DFT results

Crystal, Case, Functional, Remark, ΔE_ads relative to the clean surface (positive = weaker adsorption) [eV]
Ir(CH2CHCH2)3 adsorbed on Ir(111) with an O precoverage of 7.4 nm⁻², in-plane cell area 1.61 nm², r²SCAN+rVV10//rev-vdW-DF2, the same calculation in rev-vdW-DF2 missed its lab check on clean surfaces; it binds differently on the clean surface, 0.10